DFT results

r2SCAN+rVV10 run on isolated Mo adatom on Mg(0001) at an A step (square microfacet) (remark: the adatom is metastable, as it's lower once it enters or rearranges the surface) finished: minimum Mg distance at the step's foot = 2.87 Å, size of the Hirshfeld local spin moment at the step foot = 4.12 μB